According to r2SCAN+rVV10, Al3Ni2Sr (P6/mmm, No. 191) has an E_f of -0.39 eV/atom.

At the r2SCAN+D3(BJ)-ATM level, AlZn2LiO4 (I-42m, No. 121) (remark: doubtful: it includes the strain energy of another functional's geometry) shows an E_f of -2.30 eV/atom.

At the r2SCAN+SOC level, TaMoSi (Fmmm) shows an E_f of -0.44 eV/atom.

At the PET-OMat-S (machine-learned potential) level, CdRbP (P-6m2, No. 187) shows an E_f of -0.32 eV/atom.